Simulation summary

a near-interface C dangling bond (three C–Si back bonds) in model 3 of polar-face 4H-SiC/SiO2 after H addition (0.9 Å inside 4H-SiC from interface 2, SiO2/4H-SiC on the (000-1) C face) was studied in HSE (remark: one site in one model; shallow levels aren't counted; a lower structure may be missing), where its stable charge state across the 4H-SiC band gap equals 0.00 e.